First-principles data

non-crystalline Ga-Zn oxide of metal composition Ga:Zn = 2:1, O atom (bonded to 3 Ga and 1 Zn; 3.79 Å from the defect) at interstitial H (charge +1; as a hydroxyl; nearest metals Ga at 2.3 Å, Zn at 2.6 Å, Zn at 2.6 Å, Ga at 3.1 Å and Zn at 3.1 Å); r2SCAN meta-GGA (remark: such values missed their lab check; a learned potential made the glass; the sign means little, as η is near 1); quadrupole coupling C_Q of ¹⁷O: 2.47 MHz; field-gradient asymmetry η: 0.93
Zn4SeS3 (#215), W_Zn center, ordered alloy; r²SCAN with HSE06 band edges (remark: spin-orbit coupling matters here, and is left out; less sure for a partly filled d or f shell; the host's gap may be too narrow); transition level above valence band (+2/+1): 1.55 eV; transition level below conduction band (+2/+1): 1.49 eV; transition level above valence band (+1/0): 2.21 eV; transition level below conduction band (+1/0): 0.82 eV; transition level above valence band (0/-1): 2.71 eV; transition level below conduction band (0/-1): 0.33 eV
the reaction CH3CH(CH3)NH2* → CH3CH(CH3)NH* + H* on Co/Si-terminated CoSi2(110); rev-vdW-DF2 (remark: this method missed its lab check); activation barrier from the adsorbed reactant: 0.85 eV; energy of the transition state relative to the gas-phase reactant: -0.44 eV
adsorbate-free (-111) face of monoclinic-phase HfO2, band of the Hf-Cl stretch of Cl bonded to Hf (one mode per cell) at the reacting site after the step MoCl5 → MoCl4* + Cl*, computational cell 1.3 nm² in area; rev-vdW-DF2 (remark: such values missed their lab check in r2SCAN+rVV10; the product may have lower forms; less sure, as it couples to atoms that were held); harmonic wavenumber: 320 cm-1
HfZrO4 (Pc), Rh on Hf's site, net spin 1 μB at charge -4 and 0 μB at charge -5, in a metastable form at charge -5; DD-r²SCAN (remark: it has rearranged away from the named sites; one charge is never the lowest (negative U); such barriers missed their lab check, and real ones can be far lower); classical capture barrier from the configuration-coordinate curves (electron capture at charge -4): 0.05 eV; Marcus capture barrier (electron capture at charge -4): 0.04 eV
an O dangling bond (backed by two Al) with F in place of the O near the interface of amorphous Al2O3 on monolayer WSe2, 1.5 Å into the amorphous Al2O3 from interface 1; r²SCAN+rVV10 (remark: one site in one model; shallow levels aren't counted); stable charge across the gap of monolayer WSe2: 0.00 e
alpha-gallium(III) nitride, Ti_i center, net charge +4 e; r2SCAN meta-GGA (remark: such values missed their lab check, which had only other elements); initial-state Ga 2p binding-energy shift from the perfect crystal (mean over 2 atoms 2.5 Å from the defect's centre): 2.30 eV; initial-state Ga 2p binding-energy shift from the perfect crystal (mean over 2 atoms 2.6 Å from the defect's centre, the lower in value of 2 sorts there): 2.13 eV; initial-state Ga 2p binding-energy shift from the perfect crystal (one atom 2.6 Å from the defect's centre, the higher in value of 2 sorts there): 2.51 eV; initial-state Ga 2p binding-energy shift from the perfect crystal (one atom 2.7 Å from the defect's centre): 2.02 eV; initial-state Ga 2p binding-energy shift from the perfect crystal (mean over 2 atoms 3.7 Å from the defect's centre): 1.40 eV
gas-phase ligand exchange between TiHCl3 and SiH4 to form TiH2Cl2 and SiH3Cl; PW6B95-D3(BJ)//ωB97X-D3(BJ) (remark: not checked against measurements; the saddle lies below the separated products); activation enthalpy at 298 K (from separated reactants, singlet path): 83.0 kJ/mol
amorphous In-Ga-Zn oxide (In:Ga:Zn = 4:1:1), O atom (bonded to 1 In and 3 Ga at 1.91 to 2.16 Å), defect-free, quenched sample 7; LAK on r²SCAN geometries (remark: such values missed their lab check; a learned potential made the glass); quadrupole coupling C_Q of ¹⁷O: -2.99 MHz
Si2N2O (Cmc21), vanadium (V, which isn't a vacancy) on Si's site, charge -1, spin 1, about C1 symmetry, nucleus: Si with 1 O at 1.64 Å and 3 N at 1.67 to 1.74 Å, 3.2 Å from the atom with the most spin; HSE06 hybrid DFT (remark: the isotropic part lacks core polarization); isotropic ²⁹Si hyperfine coupling a: -10.7 MHz; axial ²⁹Si hyperfine coupling b (A∥ = a + 2b): -0.79 MHz
non-crystalline In-Zn oxide of metal composition In:Zn = 1:1, O atom (bonded to 2 In and 2 Zn; 1.84 Å from the defect) at interstitial H (charge +1; as a hydroxyl; nearest metals In at 2.4 Å, Zn at 2.4 Å, In at 2.7 Å, Zn at 2.7 Å and In at 2.7 Å); r2SCAN meta-GGA (remark: such values missed their lab check; a learned potential made the glass); quadrupole coupling C_Q of ¹⁷O: -2.57 MHz; field-gradient asymmetry η: 0.70
non-crystalline In-Zn oxide of metal composition In:Zn = 1:3, Zn atom (bonded to 4 O; 2.42 Å from the defect) at interstitial H (charge -1; as a hydroxyl; nearest metals Zn at 2.3 Å, Zn at 2.4 Å, Zn at 2.5 Å, Zn at 2.5 Å and Zn at 2.5 Å); HSE06 on r²SCAN geometries (remark: such values missed their lab check; a learned potential made the glass; it may ionize in a larger cell; metals trap two of the electrons, and in HSE06 such forms are almost never as stable as charge +1); quadrupole coupling C_Q of ⁶⁷Zn: 17.3 MHz
zincblende gallium(III) arsenide (#216), S_As-V_Ga, charge -2, C3v symmetry, local vibrational mode: the only one, 2-fold degenerate; PBEsol at r²SCAN's lattice (remark: may lie within the host's longitudinal optical band); harmonic wavenumber (64-site cell, one k-point): 289 cm-1
gaseous Ru(CNMe), name: (methyl isocyanide)ruthenium; G0W0@ωB97X-D3(BJ)//ωB97X-D3(BJ) (remark: not checked against measurements); binding energy of occupied level 1 (counted from the highest, with levels of like energy grouped): 6.0 eV; binding energy of occupied level 2 (counted from the highest, with levels of like energy grouped): 6.5 eV; binding energy of occupied level 3 (counted from the highest, with levels of like energy grouped): 6.5 eV; binding energy of occupied level 4 (counted from the highest, with levels of like energy grouped): 7.0 eV; binding energy of occupied level 5 (counted from the highest, with levels of like energy grouped): 7.3 eV; binding energy of occupied level 6 (counted from the highest, with levels of like energy grouped): 7.7 eV
clean Ru(0001), Hf atom (bonded to 4 N, and to 2 Ru of the surface) of intact adsorbed Hf(NEt2)4, coverage 0.63 × 10¹⁴ cm⁻²; r²SCAN ΔSCF on r²SCAN+rVV10 geometries (remark: not checked against measurements; less sure for a transition metal in a compound); core-level Hf 4f7/2 binding-energy shift (relative to Hf bonded to 4 N in gaseous Hf(NEt2)4, after adding the adsorbate-free surface's work function): 0.29 eV; initial-state part of the Hf 4f7/2 shift (relative to Hf bonded to 4 N in gaseous Hf(NEt2)4, after adding the adsorbate-free surface's work function): 2.52 eV; final-state (screening) part of the Hf 4f7/2 shift (relative to Hf bonded to 4 N in gaseous Hf(NEt2)4, after adding the adsorbate-free surface's work function): -2.23 eV
a-InGaZnO4 at a low density of 5.53 g/cm³, O atom (of a hydroxyl; neighbours Zn at 2.05 Å (which has 4 O), In at 2.12 Å (5 O); H at 0.967 Å; 0.97 Å from the defect) at interstitial H (charge +1; as a hydroxyl; nearest metals In at 2.5 Å, Zn at 2.6 Å, Zn at 2.8 Å, Ga at 2.9 Å and Zn at 3.2 Å), spectrum broadened by 1 eV, photon energies calibrated using the experimental ZnO peak; r²SCAN with a full core hole (remark: such values missed their lab check; a learned potential made the glass); onset of the O K-edge absorption (where the cross-section reaches 0.25 Mb): 532.82 eV; centroid of the O K-edge absorption (over 528 to 548 eV): 539.10 eV; peak energy of the O K-edge absorption (1st of 4 peaks): 535.1 eV; peak energy of the O K-edge absorption (2nd of 4 peaks): 537.7 eV; peak energy of the O K-edge absorption (3rd of 4 peaks): 540.5 eV; peak energy of the O K-edge absorption (4th of 4 peaks): 546.7 eV
bare Al(111), C atom (in CH3Al; bonded to 3 H and Al) of the adsorbed product of the step AlMe2* → AlMe* + Me* (earlier: AlMe3 monomer dissociates at its bond to Me), coverage 0.91 per nm²; PBEsol ΔSCF on r²SCAN+rVV10 geometries (remark: its lab check passed, but had no case like this; the product may have lower forms); core-level C 1s binding energy (from the Fermi level, calibrated to one measured line): 283.81 eV
NbN (niobium mononitride) (#225), (110)[1-10] shear test under a steady hydrostatic tensile preload of 2 GPa, otherwise free to deform, stress and strain zeroed after preloading; r2SCAN meta-GGA (remark: in r2SCAN the structure is unstable, or nearly so, even before it's strained); strain enthalpy (at 21% shear strain): 254.2 meV/atom
deposition of Mo5Si3(s) from 5 Mo(CO)6(g) and 3/2 Si2H6(g) with release of 30 CO(g) and 9/2 H2(g); rev-vdW-DF2 (remark: this method missed its lab check, putting depositions too far uphill); electronic reaction energy: 21.57 eV; reaction free energy with each gas at 1 bar (200 °C): 1.31 eV; reaction free energy with each gas at 1 bar (300 °C): -2.53 eV; reaction free energy with each gas at 1 bar (400 °C): -6.33 eV
inward diffusion of O at the Si-terminated IrSi(011) surface, axes b < a < c, the most weakly bound atom of an adsorbed layer of 5.1 O atoms/nm² (4 per cell), with the others left on the surface, from its most stable site on the surface to that up to 2.15 Å deep; RPBE + harmonic transition-state theory on rescaled rev-vdW-DF2 geometries and vibrations (remark: not checked against measurements; the layer reconstructs the surface, and other reconstructions may be lower; metastable, as a structure with a displaced host atom lies lower; a whole plane shifted sideways, so it may depend on the slab's size; rough, as the saddle is mainly a motion of other atoms; the saddle leads to a state with another adatom moved); log10 of the rate constant in s⁻¹ (200 °C): -1.4; log10 of the rate constant in s⁻¹ (300 °C): 1.1; log10 of the rate constant in s⁻¹ (400 °C): 2.8
orthorhombic Hf0.5Zr0.5O2 between TiN(111) electrodes with 5.6 more O per nm², Ti atom (bonded to 4 N at 2.05 to 2.13 Å and 2 O at 2.14 to 2.21 Å; bonded to the added N; in the electrode's outer plane that the polarization points towards) at interstitial N (1.5 Å outside the electrode's outer plane that the polarization points towards) in a stack; r²SCAN ΔSCF (remark: atoms' shifts narrowly missed their lab check; one small model of the interface; the oxide has a head-to-head domain wall; includes a wider rearrangement of the stack); core-level Ti 2p binding-energy shift (relative to the same atom without the defect): 0.00 eV
amorphous SiO2 with an orthorhombic Hf0.5Zr0.5O2(100) overlayer, Zr atom (bonded to 7 O at 1.99 to 2.62 Å; 3.3 Å from the defect's centre; 1.5 Å into the orthorhombic Hf0.5Zr0.5O2 from the interface) at an O vacancy with added N (charge +5; 1.0 Å into the amorphous SiO2 from the interface) in a stack; HSE06 ΔSCF (remark: atoms' shifts narrowly missed their lab check; one small model of the interface; the alloy is an ordered stand-in; includes a wider rearrangement of the stack; atoms move off their sites; the passivant doesn't stay bonded at the defect); core-level Zr 3d binding-energy shift (relative to the same atom without the defect): 1.20 eV
F/AlN(0001) at θ = 0.75 F per surface Al, N atom (bonded to 2 H and C, and to Al of the surface; donating 2 H bonds to F) of intact adsorbed aniline, coverage 1.00 × 10¹⁴ cm⁻²; HSE06 ΔSCF on r²SCAN+rVV10 geometries (remark: its lab check passed, but had no case like this; the slab has an unscreened polarization field; the slab's own field lowers the top's lines by roughly 0.55 eV against the substrate's; a bond of the surface opens); core-level N 1s binding energy (from the vacuum level of the adsorbate-free surface, calibrated to one measured line): 407.11 eV; core-level N 1s binding-energy shift (relative to the substrate's own line): 3.62 eV
TiN(001)/a-Ta2O5/TiN(001) stack with 5.2 extra O atoms per nm², Ti atom (bonded to 5 N at 1.99 to 2.16 Å; 2.2 Å from the defect's centre; in the electrode's outer plane) at C on O's site (in the electrode's outer plane) in a stack; PBEsol ΔSCF on r²SCAN geometries (remark: atoms' shifts narrowly missed their lab check; one small model of the interface; includes a wider rearrangement of the stack; atoms move off their sites); core-level Ti 2p3/2 binding energy (from the Fermi level, calibrated to one measured line): 455.87 eV; core-level Ti 2p binding-energy shift (relative to the mean line inside the electrode without the defect): 0.37 eV; initial-state part of the Ti 2p shift (relative to the mean line inside the electrode without the defect): 0.21 eV; final-state (screening) part of the Ti 2p shift (relative to the mean line inside the electrode without the defect): 0.16 eV
non-crystalline In-Ga oxide of metal composition In:Ga = 1:2, O atom (bonded to 2 In and 1 Ga at 1.89 to 2.09 Å), pristine, quenched model 5; r²SCAN with semicore states (remark: such values missed their lab check; a learned potential made the glass); quadrupole coupling C_Q of ¹⁷O: 5.77 MHz
TiSi (titanium monosilicide) (#62), Cu_Ti center; PBEsol on r²SCAN geometries (remark: not checked against measurements); solution energy (against bulk Cu and bulk Ti): 2.97 eV
aqueous reaction of HF with the hydrogen-terminated Si10 cage that cleaves the SiH2-Si bond at an edge site representing the (100) surface, 3 added explicit waters, c(etchant) = 1 mol/L, along the associative path; PBE0-D3(BJ)/SMD//B3LYP-D4 (remark: this method missed its lab check; no saddle was found, so a constrained structure stands in for it); Gibbs energy of the second transition state relative to the separated reactants (Si-Si breaks, 25 °C): 97.1 kJ/mol
zincblende zinc(II) sulfide, Ag_Zn center, net magnetization 2 μB (q = +1), 1 μB (q = 0); DD-r²SCAN; mass-weighted displacement ΔQ between the charge states (+1/0): 2.00 amu^½ Å; largest displacement of an atom between the charge states (+1/0): 0.09 Å
Bi adatom on Au(100); transition-state theory on PBEsol with r²SCAN+rVV10's prefactor (remark: the same calculation in r2SCAN+rVV10 missed its lab check on barriers); rate per path of hopping in the easiest direction (25 °C): 0.0042 s⁻¹; rate per path of hopping in the easiest direction (100 °C): 3.6 s⁻¹; rate per path of hopping in the easiest direction (250 °C): 7900 s⁻¹; rate per path of hopping in the easiest direction (400 °C): 570000 s⁻¹
shorted parallel-plate capacitor made of (0001)-oriented WZ Al0.67Sc0.33N and (111)-oriented, titanium-terminated TiN electrodes, 8 cation planes thick, ordered alloy with zigzag chains of the minority cation, rock-salt TiN strained to the film, abrupt single-domain model, Pt replacing the metal in the electrode's first plane at the top interface, P pointing toward the top interface; TASK on r²SCAN+rVV10 geometries (remark: the same calculation in HSE06 missed its lab check; the electrode is strained by up to 5.6%; an electrode reconstructed); electron barrier (interface that the polarization points away from): 0.95 eV; electron barrier (interface that the polarization points toward): 2.79 eV; hole barrier (interface that the polarization points away from): 3.06 eV; hole barrier (interface that the polarization points toward): 1.22 eV
reaction MoCp2Cl2(g) + 1/2 Si2H6(g) → Mo(s) + 2 CpH(g) + SiCl2(g) + 1/2 H2(g); CCSD(T) with measured sublimation enthalpies; reaction enthalpy at 298 K: 0.69 eV
monoclinic zirconium oxide, Si_Zr-Y_Zr, charge 0, spin 1/2, about C1 symmetry, nucleus: Zr with 7 O at 2.03 to 2.28 Å, 4.24 Å from the atom with the most spin; HSE06 hybrid DFT (remark: a lower, rearranged state exists); net f spin on the atom (in its PAW sphere): 0.001 electrons